Computed values

According to PET-OMAD-S (machine-learned potential), monoclinic ordered AlP₀.₅As₀.₅ (Cm, #8) has a mean atomic volume of 21.6 Å3/atom.